First-principles data

According to r²SCAN, Sr₃RhC₄ in C2/m has a CIE L* of 60, a CIE a* of -3, a CIE b* of 0.00 and a colour coordinate C* (CIELAB) of 3.
According to r²SCAN, CeFeSiN in P4/nmm has an E_form of -1.04 eV atom⁻¹.
At the r²SCAN level, TiTaNiAu in P4mm shows a titanium 3d occupation number per atom of 2.9, a titanium 3d band centre (filled states only, Fermi level at zero) of -1.89 eV, a tantalum 5d occupation number per atom of 4.1, a tantalum 5d band centre (filled states only, Fermi level at zero) of -2.42 eV, a nickel 3d occupation number per atom of 8.8 and a nickel 3d band centre (filled states only, Fermi level at zero) of -2.10 eV.
At the r²SCAN level, Sr4Cu2Zn3 in C2/m shows a real permittivity ε′ at 633 nm of -8.4 and an imaginary part of the dielectric constant at a wavelength of 633 nm of 9.0.
According to r2SCAN shifted to the HSE06 gap, Mg₂ZrSnO₆ in R3 has a static index of refraction (electronic only) of 1.90, an electronic dielectric constant of 3.60, a refractive index at 589 nm of 1.93, a long-wavelength birefringence of 0.036, a 589 nm birefringence of 0.039 and a V-number of 43.
According to r2SCAN+U, Ni3PtO2(BO3)2 in C2/m has an E_form of -1.69 eV atom⁻¹.
At the r²SCAN level, LaCo₅Zn₇ in Imm2 shows an E_form of -0.12 eV atom⁻¹.
At the r2SCAN shifted to the HSE06 gap level, hexagonal holmium hydroxide shows a static index of refraction (electronic only) of 1.74, an electronic dielectric constant of 3.01, a refractive index at 589 nm of 1.75, a long-wavelength birefringence of 0.020, a 589 nm birefringence of 0.023 and a V-number of 62.